r2SCAN+rVV10 run on F2 on hydroxylated α-cristobalite SiO2(101) with 4.9 Q3 silanols per nm², coverage 0.61 × 10¹⁴ cm⁻², molecular state (remark: at best metastable, as a reacted form is lower in r2SCAN+rVV10) finished: min. nonbonded d(F···O), F in adsorbate, O in surface = 2.58 Å, largest change in fluorine-fluorine bond length on adsorption = 0.014 Å